CrB (space group Cmcm), +1.2% shear strain between [100] and [010] by HSE06 => N(E) within ~0.2 eV of E_F 0.411 states/eV per atom, mean Fermi speed 4.970 10⁵ m/s, energy difference ΔE with respect to the unstrained lattice 0.901 meV per atom, shear stress 3.001 GPa
Ni2ZnGe (space group P4/mmm) by PBEsol => mean atomic volume 11.8 Å^3/atom
W₂Ru₂CuAl₃ (space group P4mm, #99) by HSE06 => calculated bandgap 0.00 eV
Y₂FeZnC (space group P4/mmm, #123), ε_[110] = +3.6%, uniaxial by r²SCAN => mean atomic volume 18.1 Å^3/atom
AgPF₄ (space group P4/mmm, #123) by PBEsol+D3(BJ) => formation energy from the elements -1.41 eV atom⁻¹
SrCdBiF (space group P4/nmm), -2% uniaxial strain along [110] by HSE06 => cell parameter a 4.507 Å, c-axis length 9.751 Å, mass density 7.179 g/cm^3, mean NN distance 2.774 Å, minimum first-shell coordination distance d_min of Cd 2.983 Å, first-shell Cd bond distance (max.) 3.234 Å
Sc₆YN₇ (space group I4/mmm, #139) by N12 => mean atomic volume 11.5 Å^3/atom
LaAuOS (space group P4/nmm, #129) by GW (G0W0 from HSE06) => calculated lowest direct bandgap 1.459 eV
Ba₂Rh₂Zn (space group R3̄m, #166) by HSE06 (remark: without LO-TO splitting) => top zone-centre optical mode 203 1/cm
MoVSi₂ (space group P2/m, #10), cell parameters taken from TiVSi₂ by WC => N(E) within ~0.2 eV of E_F 0.753 states/eV per atom, mean Fermi speed 5.037 10⁵ m/s
PdAg₅ (space group Cmmm, #65), (100) plane strained biaxially by +1.6% by r2SCAN+D3(BJ)-ATM => mean atomic volume 16.7 Å^3/atom
Mg₄SnGeO₈ (space group P3m1, #156) by PBEsol => low-frequency dielectric constant 11.1